Calculated properties

1. CoAsS in No. 31, strained +2.4% in shear between [010] and [001]: TPSS density of states within about 0.2 eV of the Fermi level 0.070 states/eV per atom
2. Mg2ScAu in No. 99: SCAN+rVV10 density of states within about 0.2 eV of the Fermi level 0.421 states/eV per atom
3. LaSc3N4 in P4/mmm, on the lattice of YSc3N4: HSE06 hybrid DFT density of states within about 0.2 eV of the Fermi level 0.096 states/eV per atom
4. Sc4CN in No. 10: optB86b-vdW density of states within about 0.2 eV of the Fermi level 0.895 states/eV per atom
5. CaScLi2Ga2 in No. 164: DFT-LDA density of states within about 0.2 eV of the Fermi level 0.631 states/eV per atom
6. TaMoRu4Rh2 in No. 123: DFT-LDA density of states within about 0.2 eV of the Fermi level 0.856 states/eV per atom
7. WRuCoNi in Pmmm, +3% biaxial strain in the (001) plane: WC density of states within about 0.2 eV of the Fermi level 0.827 states/eV per atom, mean Fermi velocity 2.566 10⁵ m/s, spin polarisation near the Fermi level -30.76 %, largest spin moment on one atom 0.565 μB
8. Mo2RhC in P63/mmc: DFT (PBEsol) density of states within about 0.2 eV of the Fermi level 0.725 states/eV per atom, shear modulus (Hill average) 118.7 GPa, Young's modulus (Hill average) 311.9 GPa, elastic constant C11 438.3 GPa, elastic constant C12 163.7 GPa, elastic constant C13 212.3 GPa